r²SCAN predicts that Mg5MnAu6 (Immm) has a bulk modulus of 96 GPa.
r2SCAN+U predicts that CrGeVO6 (P42nm) has a bulk modulus of 231 GPa.